Calculated properties

At the DFT (LDA) level, a sheet of WMoS2Se2 (Cm) (1 layer) shows a valence band maximum below the vacuum level of 5.75 eV.

According to r²SCAN+rVV10, orthorhombic ordered Na0.5Li0.5AlSe2 (110) (C2221) (13.2 Å slab) has a valence band maximum below the vacuum level of 5.74 eV.

At the optB88-vdW level, an isolated sheet of GeHfO3 shows a valence band maximum below the vacuum level of 5.84 eV.

At the r²SCAN+rVV10 level, an isolated sheet of zirconium trisulfide shows a valence band maximum below the vacuum level of 6.25 eV.

According to vdW-DF-cx, rhombohedral LiAlPI (11-20) (R3m) (6.3 Å slab) (remark: doubtful: the cells may differ in a second way, such as a distortion that only some of them made, so their differences needn't come from the stated change) has a valence band maximum below the vacuum level of 4.93 eV.

At the DFT (r2SCAN) level, an isolated sheet of hafnium ditelluride shows a valence band maximum below the vacuum level of 4.84 eV.

According to DFT-PBE, the (010) surface of YF3 (Pnma) (3.5 Å film) has a valence band maximum below the vacuum level of 9.13 eV.

At the DFT-PBE level, an isolated sheet of TlGaSSe (remark: doubtful) shows a valence band maximum below the vacuum level of 5.25 eV.

At the DFT (r2SCAN) level, cubic ruthenium diselenide (001) (Pa-3) (11.9 Å slab) shows a valence band maximum below the vacuum level of 5.14 eV.

At the DFT (LDA) level, rhombohedral YSc2AlN4 (11-20) (R3m) (6.4 Å slab) shows a valence band maximum below the vacuum level of 3.82 eV.

At the DFT-PBE level, tetragonal ordered PbS0.5Se0.5 (110) (P4/mmm) (12.0 Å slab) shows a valence band maximum below the vacuum level of 4.33 eV.

According to hybrid DFT (HSE06), tetragonal ordered PbS0.8Se0.2 (100) (I4/mmm) (8.3 Å slab) has a valence band maximum below the vacuum level of 4.85 eV.